Simulation summary

r2SCAN+rVV10 gives hexagonal zirconium monosulfide in No. 194 a modulus of elasticity in shear of 81 GPa and a Young's modulus E of 206 GPa.
RPBE predicts that the (0001) surface of Nd5Se4 in R-3m (slab: large) has a S adsorption energy (RPBE) of -3.62 eV.
DFT (r2SCAN) predicts that the (010) surface of orthorhombic InS6Sm3 in No. 58 has a surface energy per unit area of 0.87 J m-2.
DFT (r2SCAN) gives hexagonal Mg3Rh in No. 185 a ΔHf of -0.34 eV per atom.
DFT (r2SCAN) predicts that Zn2TiO4 in P4322 has a net magnetization of 0.00 μB per atom.
DFT (r2SCAN) gives MnNi4Al3 in Im-3m a maximum magnetic moment on an individual atom of 3.63 Bohr magnetons, a magnetization of 0.00 T, a Fermi-level spin polarization magnitude of 0.00 % and a lowest energy among non-FM spin configurations, referenced to FM of -17 meV per magnetic atom.
DFT (r2SCAN) predicts that orthorhombic FeSiV in No. 46 (no spin) has a ΔHf of -0.33 eV per atom.
DFT (r2SCAN) predicts that the (112) surface of CaLaPd4Si4 in P4/mmm has a work function of 3.97 eV.
DFT (r2SCAN) predicts that the (100) surface of orthorhombic Ba7In3O2 in No. 65 has a work function of 2.36 eV.
r2SCAN+U, at the ground state's structure gives Ba3ZnB5O10(PO4) in Pmn21 an estimated energy separation from the Ce³⁺ 5d state to the conduction band minimum of 1.46 eV.
r2SCAN with the RPA's correction predicts that a neutral O vacancy in Pb2ZrTiO6 in P4mm has a RPA-corrected vacancy formation energy of the most electronegative element of 5.65 eV.
DD-RSH-CAM with spin-orbit coupling gives orthorhombic barium zinc oxysulfide in No. 63 a calculated difference between the lowest direct and fundamental band gaps (E_dir − Eg) in DD-RSH-CAM of 0.35 eV.
DFT (r2SCAN) predicts that orthorhombic Sn3Ti2 in No. 64 has a ΔHf of -0.30 eV per atom.
DFT (r2SCAN) predicts that the (001) surface of tetragonal GeMgRh in No. 129 has a H adsorption energy (r2SCAN) of 0.03 eV, an E_ads of CH3 (r2SCAN) of 0.49 eV and an E_ads(H) − E_ads(CH3) (r²SCAN) of -0.46 eV.
DFT (r2SCAN) gives an isolated Sc solute atom in orthorhombic NSiTi3 in No. 63 a ΔH_sol(Sc) of -0.39 eV, a scandium solution energy E_sol at saturation of 0.54 eV and a misfit volume of Sc of 4.5 Å³.
r2SCAN+rVV10 gives the (311) surface of cubic Al5CuO8 in No. 216 (remark: may be polar) a surface energy per unit area of 1.60 J m-2.
G0W0 from r2SCAN predicts that cubic sodium molybdate (gap: G0W0) has a calculated minimum direct G0W0 band gap without excitonic effects of 7.51 eV.
DFT (r2SCAN) predicts that the (100) surface of monoclinic GeLa2Pd2 in No. 15 has a surface energy per unit area of 1.04 J m-2.
r2SCANh predicts that Ga15AlN16 in Im-3m has a volume per atom of 9.2 Å³/atom.
r2SCAN+rVV10 predicts that tetragonal BiGe2In in No. 122 has a crystal density of 6.41 g/cm³, a formation energy ΔEcp relative to the most competing phases of 190 meV/atom, a crystal binding energy relative to isolated atoms of 3.16 eV per atom and a density of states at the Fermi energy of 0.10 per eV per atom.
DFT (r2SCAN) predicts that orthorhombic Ca4Cu3Pt in No. 25 has a crystal density of 4.84 g/cm³, a formation energy ΔEcp relative to the most competing phases of 23 meV/atom, a crystal binding energy relative to isolated atoms of 3.57 eV per atom and a density of states at the Fermi energy of 0.39 per eV per atom.
r2SCAN, harmonic predicts that monoclinic Au2BaSb2 in No. 11 has a lowest zone-center optical phonon frequency from r2SCAN (imaginary modes shown as negative) of 32 cm⁻¹, an ω_max(Γ) (r2SCAN, no LO-TO splitting) of 154 cm⁻¹, a softest cell-doubling zone-boundary phonon in r2SCAN (imaginary frequencies given as negative) of 22 cm⁻¹, a softest unstable phonon frequency calculated with the r2SCAN functional (negative, or 0 if there is none) of 0 cm⁻¹, a maximum phonon wavenumber at the r2SCAN level of 154 cm⁻¹ and a phonon DOS centroid (r2SCAN) of 83 cm⁻¹.
DFT (r2SCAN) predicts that ScSnO in P4/nmm has a net magnetization of 0.00 μB per atom.
r2SCAN+rVV10 predicts that Ba3VAs3O in Pnma has a crystal density of 4.86 g/cm³ and a crystal binding energy relative to isolated atoms of 4.60 eV per atom.